DFT results

Sc6Ru4FeCo in P4/mmm (+1% [100] uniaxial strain) was studied in optB88-vdW, where its D(E) averaged from about 0.4 eV below to about 0.4 eV above EF equals 0.844 states/eV per atom, its spin polarization near the Fermi level equals -22.99 % and its maximum local spin moment equals 1.478 μ_B. Within hybrid DFT (HSE06), KNp2Te6 in Immm (ε_biax = +3% in the (001) plane, all other strains zero) (remark: doubtful: the k-points may have missed a band edge, or a crossing of bands) is found to have a spin polarization near the Fermi level of 75.85 % and a maximum local spin moment of 3.612 μ_B. MgLaNi2Al2 in P-3m1 was studied in LAK (remark: doubtful: it includes the strain energy of another functional's geometry), where its ΔHf equals -0.4 eV per atom. ordered MoSe1.5Te0.5 in Cm was studied in r2SCAN+D3(BJ), where its density ρ equals 6.786 g/cm3, its mean nearest-neighbor separation equals 2.562 Å, its cell parameter a equals 12.06 Å, its cell parameter along the b axis equals 6.638 Å, its unit-cell parameter c equals 8.947 Å and its β (conventional cell) equals 130.5 degrees.